Computed values

Within MACE-MPA-0 (machine-learned potential), Ag1 Nb1 O3 (No. 63) is found to have a formation enthalpy of -1.92 eV atom⁻¹.
Experiment gives WO3 (Pm-3m) a formation enthalpy of -843 kJ/mol (ReO3 type). cubic WO₃ was studied in TPSS, where its formation enthalpy equals -2.05 eV atom⁻¹.
WSTe (R3m) was studied in PET-OMat-S (machine-learned potential) (remark: doubtful: it includes the strain energy of another functional's geometry), where its formation enthalpy equals -0.36 eV atom⁻¹.
C5 Mo1 Ti2 Zr2 (No. 160) was studied in RPBE (remark: doubtful: it includes the strain energy of another functional's geometry), where its formation enthalpy equals -0.67 eV atom⁻¹.
Cu1 In1 Ni2 (No. 38) was studied in LAK (remark: doubtful: it includes the strain energy of another functional's geometry), where its formation enthalpy equals 0.04 eV atom⁻¹.
Bi1 Ge1 In3 Te7 (No. 156) was studied in MACE-MPA-0 (machine-learned potential) (remark: doubtful: it includes the strain energy of another functional's geometry), where its formation enthalpy equals -0.24 eV atom⁻¹.
Within GGA-PBEsol, CeRhHg2In3 (P-4m2) is found to have a formation enthalpy of -0.35 eV atom⁻¹.
VSn2S6 (P-3m1) was studied in DFT-LDA (remark: doubtful: it includes the strain energy of another functional's geometry), where its formation enthalpy equals -0.60 eV atom⁻¹.
Within PET-OMat-S (machine-learned potential), C1 Ge2 Hf1 Si2 (No. 156) is found to have a formation enthalpy of 0.18 eV atom⁻¹.
Within MACE-MPA-0 (machine-learned potential), Hg1 Se1 Te1 Zn1 (No. 156) is found to have a formation enthalpy of -0.34 eV atom⁻¹.
KMnH3 (Pm-3m) was studied in GGA-PBEsol, where its formation enthalpy equals 0.03 eV atom⁻¹.
Ge3 Hf3 N8 (No. 146) was studied in PET-OMat-S (machine-learned potential), where its formation enthalpy equals -0.72 eV atom⁻¹.
Within GGA-PBE, Hg6SSe4Te (P3m1) is found to have a formation enthalpy of -0.18 eV atom⁻¹.
Al2 Ga1 O6 Y1 (No. 146) was studied in GGA-PBE (remark: doubtful: it includes the strain energy of another functional's geometry), where its formation enthalpy equals -2.77 eV atom⁻¹.
N1 P1 Sn2 (No. 166) was studied in PET-OMat-S (machine-learned potential), where its formation enthalpy equals 0.35 eV atom⁻¹.
Ba1 O6 Pb1 Ru2 (No. 44) was studied in revPBE (remark: doubtful: it includes the strain energy of another functional's geometry), where its formation enthalpy equals -1.19 eV atom⁻¹.